RPBE predicts that a single Cu adatom at an A-type step on Cu(111) with Mg in every other edge site (remark: the same calculation in r2SCAN+rVV10 missed its lab check on barriers; the adatom is metastable, as it's lower once it enters or rearranges the surface; the added element's arrangement is assumed) has a hopping barrier on the upper terrace of 0.085 eV, a hopping barrier along the step's foot of 0.314 eV, a barrier for descending the step by a hop, from its upper edge of 0.474 eV, a Ehrlich-Schwoebel barrier by a hop (descent saddle less terrace saddle) of 0.223 eV, a barrier for descending the step by exchange, from its upper edge of 0.215 eV and a Ehrlich-Schwoebel barrier by exchange (descent saddle less terrace saddle) of -0.037 eV.
B2GP-PLYP-D3(BJ)//ωB97X-D3(BJ) predicts that gaseous SiFI (name: fluoroiodosilylene) has a vertical ionization energy of 9.54 eV and an adiabatic ionization energy of 9.33 eV.
HSE06 gives interstitial Ta in β-Si3N4 (P63/m) (in its lowest form at each charge) (remark: not checked against measurements) a relaxation volume (charge +2, Fermi level at the valence band top) of 3.8 Å³ and a relaxation volume (charge +2, Fermi level at the conduction band bottom) of 8.2 Å³.
harmonic transition-state theory on r2SCAN+rVV10//rev-vdW-DF2 gives Rh(CO)₃* → Rh(CO)₂* + CO* on Rh(111) (remark: the same calculation in rev-vdW-DF2 missed its lab check on barriers; the slab's lower magnetic state isn't used) a log10 of the forward rate constant in s⁻¹ (200 °C) of 10.0, a log10 of the forward rate constant in s⁻¹ (300 °C) of 10.6, a log10 of the forward rate constant in s⁻¹ (400 °C) of 11.0 and a log10 of the backward rate constant in s⁻¹ (300 °C, per site at unit coverages) of 8.8.
transition-state theory on rev-vdW-DF2//r2SCAN+rVV10 predicts that the reaction MoCl5 → MoCl4* + Cl* at a full inhibitor layer of HCOOH (bound by HCOOH → CHO2* + ½ H2; 7.4 per nm²) on bare W(110) slab (1.48 nm² cell, gas at 10 Pa) (remark: not checked against measurements; from a constrained structure, not a true saddle; the inhibitors move aside, over an unknown barrier; the top may be a constrained point on the way into the layer; with estimated vibrations) has a log10 of the rate constant of the reaction from the adsorbed state in s⁻¹ (400 °C) of 3.0.
PBE0-D3(BJ)/SMD//B3LYP-D4 predicts that the aqueous reaction with reactants HF and SiH(GeH₃)₂(SiH₃) and products SiHF(GeH₃)(SiH₃) and GeH₄ (undissociated molecules at 1 mol/L in pure water, no explicit solvent) (remark: checked against only a few measurements; the continuum hydrates HF too weakly) has a Gibbs energy of reaction at 25 °C of -60.2 kJ/mol.
transition-state theory on rev-vdW-DF2//r2SCAN+rVV10 predicts that the reaction aniline → C6H6N* + H* (by C-H scission) on clean C54-TiSi₂(001) (1.57 nm² cell, gas at 10 Pa) (remark: this method missed its lab check on sticking probabilities; includes a rearrangement of the surface; the slab has a lower form; with estimated vibrations) has a log10 of the rate constant of the reaction from the adsorbed state in s⁻¹ (250 °C) of 3.1.
r2SCAN predicts that an O atom (bonded to 4 In; 3.94 Å from the defect) at interstitial H (charge +1; as a hydroxyl; nearest metals Zn at 2.2 Å, Zn at 2.3 Å, Zn at 2.4 Å, In at 2.8 Å and In at 2.9 Å) in a-InGaZnO (In:Ga:Zn = 5:1:6) (remark: such values missed their lab check; a learned potential made the glass) has a quadrupole coupling C_Q of ¹⁷O of 3.72 MHz and a field-gradient asymmetry η of 0.18.
RPBE predicts that a single H adatom on Ti(0001) (remark: the same calculation in r2SCAN+rVV10 missed its lab check on barriers) has a hopping diffusion barrier in the easiest direction of 0.245 eV.
PBEsol ΔSCF on r2SCAN+rVV10 geometries gives an F atom (bonded to N; one of 3 alike) of intact adsorbed NF3 on bare TiN(100) (coverage 0.86 per nm²) (remark: its lab check passed, but had no case like this; at best metastable, as a reacted form is lower) a core-level F 1s binding energy (from the Fermi level, calibrated to one measured line) of 686.84 eV.
RPA+rSE@PBEsol//r2SCAN+rVV10 predicts that AlCl₃ on F-terminated wurtzite ZnO(101̄0), 11.9 F per nm² (coverage 0.75 per nm², intact) (remark: not checked against measurements; counts from the monomer, though the vapour can be largely dimers; the surface is metastable, as it has a lower form; at best metastable, as a reacted form is lower in r2SCAN+rVV10; a bond of the surface opens) has an adsorption energy (negative if bound) of -2.22 eV.
rev-vdW-DF2//r2SCAN+rVV10 predicts that SiH₂Cl₂ adsorbed on Cl-terminated Ge(100)-(2×1) with one Cl per dimer atom (coverage 0.78 per nm², intact) (remark: not checked against measurements) has an adsorption energy (negative if bound) of -0.22 eV.
ωB97M-V/C-PCM//B3LYP-D4 gives the aqueous cleavage of the Si-C bond of Si(CH2SiH3)2F-CH2SiH3 (a cluster model of SiC or SiCO) by HF (3 further explicit waters, etchant at 1 mol/L, associative path) (remark: this method missed its lab check; the change with temperature is unreliable) a log10 of the Eyring rate per bond in s⁻¹ (80 °C, 1 mol/L of etchant) of -14.0.
r2SCAN predicts that a H interstitial adjacent to a F interstitial in bixbyite In₂O₃ (charge 0, C1 symmetry, local vibrational mode: the highest of 6, mainly a stretch of O-H) has an isotope shift of the harmonic wavenumber (D in place of the defect's H) of -942.9 cm-1, a harmonic H/D wavenumber ratio (D in place of the defect's H) of 1.375 and an isotope shift of the harmonic wavenumber (¹⁸O in place of ¹⁶O at an O 0.98 Å from the defect's H) of -10.8 cm-1.
r2SCAN gives a H interstitial adjacent to a Hf atom occupying a Si lattice site in low quartz (SiO₂) (charge +1, C1 symmetry, atom: the defect's H, with 1 O as neighbours) (remark: further local modes may be missing) a single-atom (Einstein) wavenumber (stiffest axis, with all other atoms held) of 3148 cm-1, a single-atom (Einstein) wavenumber (middle axis, with all other atoms held) of 1143 cm-1 and a single-atom (Einstein) wavenumber (softest axis, with all other atoms held) of 644 cm-1.
ωB97M-V//r2SCAN+rVV10 predicts that the etch step (*Ge)2(*SiH)GeH + HF(g) → (*Ge)2(*SiH)GeF + H2(g) (HF replacing H) on 2×1-reconstructed Si₀.₅Ge₀.₅(100) surface, one H per dimer atom (1.22 nm² cell) (remark: r2SCAN+rVV10 missed its lab check on barriers; a lower path may exist; one random arrangement of the alloy) has an activation barrier (from the adsorbed state) of 1.69 eV, a transition-state energy (relative to the separated reactants) of 1.47 eV, a reverse barrier (from the adsorbed products) of 1.82 eV and an overall barrier (largest rise from any state to a later one, desorption included) of 1.69 eV.
ωB97X-D3(BJ) predicts that gaseous MoO2S⁺ (doublet, cation of: dioxosulfidomolybdenum) has a harmonic wavenumber (mode 1 of 6 in ascending order) of 186 cm-1, a harmonic wavenumber (mode 2 of 6 in ascending order) of 203 cm-1, a harmonic wavenumber (mode 3 of 6 in ascending order) of 358 cm-1, a harmonic wavenumber (mode 4 of 6 in ascending order) of 486 cm-1, a harmonic wavenumber (mode 5 of 6 in ascending order) of 1073 cm-1 and a harmonic wavenumber (mode 6 of 6 in ascending order) of 1126 cm-1.
optB88-vdW//rev-vdW-DF2 gives the reaction Ta(N(CH3)2)4* → Ta(N(CH3)2)3* + N(CH3)2* on Si-terminated TaSi2(10-12) (remark: this method puts whole depositions too far uphill) a reaction energy (each species adsorbed separately) of -1.60 eV.
r2SCAN-D4//ωB97X-D3(BJ) predicts that the gas-phase dissociation SiMe2(OEt)2 → SiMe(OEt)2 + CH3 (remark: not checked against measurements) has a bond dissociation energy at 0 K of 3.73 eV.
rev-vdW-DF2//r2SCAN+rVV10 gives Cr(CO)₆ adsorbate on a hydroxylated α-Al₂O₃(0001) surface with a bridging OH coverage of 15.3 per nm² (coverage 0.73 per nm², intact) (remark: not checked against measurements) an adsorption energy (negative if bound) of -0.37 eV.
LAK on r2SCAN geometries gives an In atom (neighbours O at 2.06, 2.09, 2.11, 2.13 and 2.17 Å; nearest metal Ga at 2.86 Å; 4.71 Å from the defect) at an O vacancy holding one H (charge 0; as H on metal; the missing O was bonded to 1 In and 3 Zn; nearest metals Zn at 1.9 Å, Zn at 2.2 Å, In at 2.2 Å, Zn at 2.4 Å and Zn at 3.2 Å) in a-InGaZnO (In:Ga:Zn = 2:1:3) (remark: a learned potential made the glass; it may ionize in a larger cell; this form is never the stable one in HSE06) a net s spin on the atom (in its PAW sphere) of 0.004 electrons, a net p spin on the atom (in its PAW sphere) of 0.003 electrons and a net d spin on the atom (in its PAW sphere) of 0.001 electrons.
scalar-relativistic ωB97M-V predicts that a free pair of neutral beryllium and ruthenium atoms (lowest electronic state found, relative to the separate atoms) (remark: not checked against measurements) has an interaction energy (0.9 Å apart) of 46.27 eV, an interaction energy (1 Å apart) of 27.78 eV, an interaction energy (1.1 Å apart) of 16.93 eV, an interaction energy (1.2 Å apart) of 10.00 eV, an interaction energy (1.3 Å apart) of 5.511 eV and an interaction energy (1.4 Å apart) of 2.397 eV.
r2SCAN on r2SCAN+rVV10 geometries predicts that a Ga atom (bonded to 3 C) of gaseous trimethylgallium (GaMe3) (isolated molecule) has a Bader charge of Ga (ground state) of 1.25 e and a Bader charge of Ga (with the core hole, counting its charge) of 1.52 e.
RPBE-D3//r2SCAN+rVV10 predicts that TaF₅/fluorinated m-HfO₂(1̄11) (18.3 F nm⁻²) (coverage 0.76 per nm², intact) (remark: not checked against measurements; counts from the monomer, though the vapour can be largely dimers; the surface is metastable, as it has a lower form; a bond of the surface opens) has an adsorption energy (negative if bound) of -0.37 eV.
PBEsol on rescaled r2SCAN geometries gives a neutral Ti vacancy in RuTi (Pm3̄m, No. 221) (removed Ti referred to the pure element) (remark: not checked against measurements) a formation energy of 3.63 eV.
HSE06 (partly with r2SCAN force constants) + T-matrix and Boltzmann transport predicts that Nb on C's site in 4H-SiC (P63mc) (4H polytype, quasi-cubic (k) C site, charge +1, Nb relaxed off the site, no free-carrier scattering, 1e20 defects/cm³) (remark: the same calculation in r2SCAN missed its lab check on dopants that give free carriers; the defect's scattering is probably a little low; from a small supercell, whose images affect the defect strongly) has a mean phonon-defect scattering rate (2 THz) of 1.1 ns⁻¹, a mean phonon-defect scattering rate (3 THz) of 9.6 ns⁻¹, a mean phonon-defect scattering rate (4 THz) of 190 ns⁻¹, a mean phonon-defect scattering rate (6 THz) of 250 ns⁻¹, a mean phonon-defect scattering rate (8 THz) of 210 ns⁻¹ and a mean phonon-defect scattering rate (12 THz) of 220 ns⁻¹.
r2SCAN ΔSCF on r2SCAN+rVV10 geometries gives a surface O atom (bonded to 3 Ti, and to Hf of the adsorbate; 1.2 Å below the adsorbate-free surface's top heavy atom; one of 2 alike) beside the adsorbed product of the step HfCl3* → HfCl2* + Cl* (earlier: HfCl4 dissociates at its bond to Cl) on pristine (101) facet of anatase TiO₂ (coverage 0.86 per nm²) (remark: its lab check passed, but had no case like this; the product may have lower forms) a core-level O 1s binding energy (from the vacuum level of the adsorbate-free surface, calibrated to one measured line) of 535.84 eV, a core-level O 1s binding-energy shift (relative to the substrate's own line) of 0.26 eV, an initial-state part of the O 1s shift (relative to the substrate's own line) of 0.03 eV and a final-state (screening) part of the O 1s shift (relative to the substrate's own line) of 0.23 eV.
ωB97X-D3(BJ) predicts that the post-reaction complex of the ligand exchange BBr₃ + AlH(CH₃)₂ → BHBr₂ + Al(CH₃)₂Br in the gas phase (singlet) has an entropy at 298 K and 1 bar relative to the separated reactants of -169.0 J/(mol K), a Br-Al distance (additional bond between the two reactants) of 2.46 Å, a Br-Al Mayer bond order (additional bond between the two reactants) of 0.59 and a total Hirshfeld charge on the first reactant's atoms of -0.04 e.
transition-state theory on r2SCAN+rVV10 gives MoCl5 adsorbed on a-WO₃ surface (4.1 OH nm⁻²) representing the native oxide of tungsten (1.46 nm² cell, gas at 10 Pa) (remark: not checked against measurements; one patch of a glass that a learned potential made) a log10 of the equilibrium fractional coverage by the intact molecule, ignoring reactions (250 °C) of -1.3.
rev-vdW-DF2//r2SCAN+rVV10 predicts that the etch step *IrCl2 + *Cl → IrCl3(g) (the Ir is an adatom, and takes Cl from the terrace) on Ir(111) with 3.9 Cl/nm² on the terrace (1.02 nm² cell) (remark: not checked against measurements; the open-shell product is less sure) has a reaction energy (to the separated products) of 4.26 eV and a desorption energy of the gaseous product of 4.36 eV.
r2SCAN gives a freestanding 0.84-nm-thick (001)-oriented thin film of NiSi (Pnma, No. 62) (12 atomic layers, both faces Si-terminated and cut 0.59 Å above the next Ni layer, with 5.9 O atoms/nm² adsorbed in an ordered layer on the top face, 300 K, current along [100]) (remark: not checked against measurements) a ballistic conductance per width of 4.95 G₀/nm, a ballistic conductance per cross-sectional area of 0.459 ×10¹⁵ S/m², a ratio to the bulk's ballistic conductance per area of 0.709 and a ratio to the bulk's conductivity (at the same constant relaxation time) of 0.427.
r2SCAN+rVV10 predicts that the band of the Ge-H stretch of GeH bonded to three Si (one mode per cell) at the reacting site before the step Cl* + H* → HCl(g) (at the two atoms of one dimer (Si-Cl and Ge-H)) on otherwise clean Si(001)-2×1 (2.4 nm² cell) has a harmonic wavenumber of 2083 cm-1, an anharmonic wavenumber (Morse estimate) of 2004 cm-1 and a harmonic wavenumber with D in place of H of 1483 cm-1.